Within r2SCAN+rVV10, a (100) slab of Ga2ZrLi in P4/mmm, no. 123 is found to have a surface energy of 1.47 J/m2. Within r2SCAN+rVV10, a (11-20) slab of AuRaSb in P63/mmc, no. 194 is found to have a surface energy of 0.75 J/m2. Within r2SCAN+rVV10, the (001) surface of Ba2InN in Cmcm is found to have a surface energy of 0.48 J/m2. Within DFT (r2SCAN), a (331) slab of FeMnTaSi in F-43m, no. 216 (non-spin-polarized) (remark: may be polar) is found to have a surface energy of 3.31 J/m2. Within DFT-PBE, the (001) surface of CaNb4 in P4/nmm is found to have a surface energy of 0.45 J/m2. Within DFT-PBE, a (001) slab of Cu4CsS3 in P4/mmm, no. 123 is found to have a surface energy of 0.23 J/m2. A (101) slab of BeIr2 in I4/mcm, no. 140 was studied in DFT-PBE, where its surface energy equals 2.37 J/m2. Within DFT (r2SCAN), a (111) slab of full-Heusler SnPd2Lu is found to have a surface energy of 1.41 J/m2. Within r2SCAN+rVV10, the (0001) surface of AcPaO4 in R-3m is found to have a surface energy of 0.94 J/m2. A (210) slab of B2 AlRu in Pm-3m, no. 221 was studied in DFT (r2SCAN), where its surface energy equals 2.73 J/m2. A (10-12) slab of BiAgSr in P63/mmc, no. 194 was studied in r2SCAN+rVV10, where its surface energy equals 0.72 J/m2. Within DFT (r2SCAN), a (331) slab of HgAu2Zr in Fm-3m, no. 225 is found to have a surface energy of 1.22 J/m2. A (111) slab of alpha-cristobalite SiO2 was studied in r2SCAN+rVV10, where its surface energy equals 2.06 J/m2. When SiO2 (phase not stated) is measured, the mean surface energy is 0.287 J/m². Within r2SCAN+rVV10, a (001) slab of La8Ca3N9H2 in C2/m, no. 12 is found to have a surface energy of 0.76 J/m2. A (110) slab of Rh2LuCa in Fm-3m, no. 225 was studied in DFT (r2SCAN), where its surface energy equals 1.31 J/m2. Within DFT (r2SCAN), the (105) surface of CaRh2Ge2 in I4/mmm is found to have a surface energy of 1.23 J/m2. Within r2SCAN+rVV10, a (110) slab of KFeC3N3 in Fm-3m, no. 225 (non-spin-polarized) is found to have a surface energy of 0.99 J/m2. Within DFT (r2SCAN), the (10-11) surface of hcp Hf in P63/mmc is found to have a surface energy of 1.96 J/m2. The (10-11) surface of AgCoS2 in R3m (no spin) was studied in r2SCAN+rVV10, where its surface energy equals 0.89 J/m2. Within DFT (r2SCAN), a (110) slab of CsCl-type CdAg is found to have a surface energy of 0.84 J/m2. A (10-11) slab of Ir3BaB2 in P6/mmm, no. 191 was studied in DFT (r2SCAN), where its surface energy equals 1.28 J/m2. A (001) slab of Pt2CsGe2 in I4/mmm, no. 139 (alternative termination) was studied in DFT-PBE, where its surface energy equals 0.40 J/m2. Within DFT (r2SCAN), the (0001) surface of HfIr2Pt in P-3m1 is found to have a surface energy of 2.41 J/m2. Within DFT (r2SCAN), a (111) slab of BiPd2Y in Fm-3m, no. 225 is found to have a surface energy of 0.97 J/m2. A (010) slab of IrKGe in Cmcm, no. 63 was studied in DFT (r2SCAN), where its surface energy equals 0.04 J/m2. Within DFT-PBE, a (0001) slab of CuSb2Se4 in P-3m1, no. 164 is found to have a surface energy of 0.01 J/m2. Within DFT-PBE, the (112) surface of BaSc2Ga2 in I4/mmm is found to have a surface energy of 0.81 J/m2. Within DFT (r2SCAN), a (211) slab of Al12Re in Im-3, no. 204 is found to have a surface energy of 1.29 J/m2. A (001) slab of Ru2KAs2 in I4/mmm, no. 139 was studied in r2SCAN+rVV10, where its surface energy equals 0.51 J/m2. A (0001) slab of Th2CsN3 in P-3m1, no. 164 was studied in r2SCAN+rVV10, where its surface energy equals 0.52 J/m2. Within r2SCAN+rVV10, a (001) slab of GaPdNa in P4/nmm, no. 129 is found to have a surface energy of 0.32 J/m2. Within DFT-PBE, a (100) slab of Sn3NiBa in I4mm, no. 107 (non-spin-polarized) is found to have a surface energy of 0.57 J/m2.